First-principles data

tetragonal HfNTaZr2 in No. 123 was studied in r²SCAN, where its mean Bader charge (Hf) equals 1.10 e, its mean Bader charge (Zr) equals 1.21 e, its mean Bader charge (Ta) equals -1.50 e and its mean Bader charge (N) equals -2.01 e. Ba3Fe2PdO9 in P-3m1 was studied in r2SCAN+U, where its states at the Fermi level per eV per atom of its element (Ba 5d) equals 0.068, its states at the Fermi level per eV per atom of its element (Fe 3d) equals 0.17, its states at the Fermi level per eV per atom of its element (Pd 4d) equals 1.79 and its states at the Fermi level per eV per atom of its element (O 2p) equals 0.71. Within r2SCAN+rVV10, tetragonal ordered Mg0.5Hg0.5Te in No. 122 is found to have an electrons per atom (filled shells, Hg 5d) of 10, a band centre from the valence band top (filled shells, Hg 5d) of -6.51 eV, an electrons per atom (filled shells, Te 5s) of 1.9, a band centre from the valence band top (filled shells, Te 5s) of -10.71 eV, an electrons per atom (filled shells, Te 5p) of 5.1 and a band centre from the valence band top (filled shells, Te 5p) of -1.86 eV. hexagonal Ca3Cl12Tl5 in No. 189 was studied in r2SCAN+rVV10, where its resistivity times mean free path along worst axis equals 257 ×10⁻¹⁶ Ω m².